- HfZr2S4Se2 (P-3m1): r²SCAN harmonic average of the effective mass of holes over crystal directions 0.345 mₑ